H-passivated Si(001)-(2×1) with +1.5% biaxial in-plane strain, neutral P atom on Si's site, 2.44 nm² cell | r2SCAN+rVV10 | mean bond length ⟨d(P–host)⟩ for P at a site in the 6th atomic layer 2.35 Å | mean length of the P atom's bonds to the host (in the ninth atomic layer) 2.36 Å | mean length of the P atom's bonds to the host (in the top atomic layer, without that site's H) 2.33 Å